Calculated properties

[AMSET without the carriers' screening of phonons (r2SCAN's bands fitted to HSE06's, with spin-orbit coupling)] CdI2-type germanium disulphide: share of polar phonons in the pure crystal's scattering of electrons at 900 K = 88 %, ratio of the best axis's peak power factor with electrons at 900 K by AMSET to the worst axis's at that doping = 14.3, peak power factor with electrons at 900 K by AMSET along the best axis = 42.9 μW/(cm K²), conductivity with 10¹⁹ electrons per cm³ at 900 K by AMSET = 28 S/cm, mobility with 10¹⁹ electrons per cm³ at 900 K by AMSET = 17 cm²/(V s)
[AMSET without the carriers' screening of phonons (r2SCAN's bands fitted to HSE06's, with spin-orbit coupling)] defect chalcopyrite cadmium indium telluride: share of polar phonons in the pure crystal's scattering of electrons at 900 K = 92 %, ratio of the best axis's peak power factor with electrons at 900 K by AMSET to the worst axis's at that doping = 3.1, peak power factor with electrons at 900 K by AMSET along the best axis = 24.0 μW/(cm K²), conductivity with 10¹⁹ electrons per cm³ at 900 K by AMSET = 67 S/cm, mobility with 10¹⁹ electrons per cm³ at 900 K by AMSET = 42 cm²/(V s)
[AMSET without the carriers' screening of phonons (r2SCAN's bands fitted to HSE06's, with spin-orbit coupling)] scheelite zirconium orthogermanate: share of polar phonons in the pure crystal's scattering of electrons at 900 K = 97 %, ratio of the best axis's peak power factor with electrons at 900 K by AMSET to the worst axis's at that doping = 2.1, peak power factor with electrons at 900 K by AMSET along the best axis = 7.8 μW/(cm K²), conductivity with 10¹⁹ electrons per cm³ at 900 K by AMSET = 4 S/cm, mobility with 10¹⁹ electrons per cm³ at 900 K by AMSET = 2 cm²/(V s)
[AMSET without the carriers' screening of phonons (r2SCAN's bands fitted to HSE06's, with spin-orbit coupling)] HfW2O8 (P213): share of polar phonons in the pure crystal's scattering of electrons at 900 K = 94 %, ratio of the best axis's peak power factor with electrons at 900 K by AMSET to the worst axis's at that doping = 1.0, peak power factor with electrons at 900 K by AMSET along the best axis = 1.1 μW/(cm K²), conductivity with 10¹⁹ electrons per cm³ at 900 K by AMSET = 0.00 S/cm, mobility with 10¹⁹ electrons per cm³ at 900 K by AMSET = 0.0 cm²/(V s)